Simulation summary

Q: What does vdW-DF2 give for Ag2MgSe4Sn in I-42m, #121 (+1.5% equibiaxial strain in (110))?
A: The E(ε) − E(0) is 2.506 meV/atom and the average in-plane normal stress (+ tensile, − compressive) is 0.898 GPa.

Q: What does GFN1-xTB (tight binding) give for CSi5 in C222, #21 (+3% equibiaxial strain in (010))?
A: The E(ε) − E(0) is 15.80 meV/atom and the average in-plane normal stress (+ tensile, − compressive) is 4.603 GPa.